r²SCAN+rVV10 gives hexagonal CuNiSr2 (space group P63/mmc, #194) a volume of 29 Å³ per atom.

r²SCAN predicts that monoclinic CCo2La2Si2 (space group C2/m, #12) has a largest spin moment within a sphere of 0.55 μB.

r²SCAN+rVV10 predicts that hexagonal As2IrY6 (space group P-62m, #189) has a mean Bader basin volume (Y) of 18.8 Å³, a mean Bader basin volume (Ir) of 40.2 Å³ and a mean Bader basin volume (As) of 35.0 Å³.

r²SCAN gives Y2PdZn3Al4 (space group P-4m2) an elastic constant (C11) of 137 GPa, an elastic constant (C12) of 55.1 GPa, an elastic constant (C13) of 77.0 GPa, an elastic constant (C33) of 139 GPa, an elastic constant (C44) of 53.8 GPa and an elastic constant (C66) of 50.8 GPa.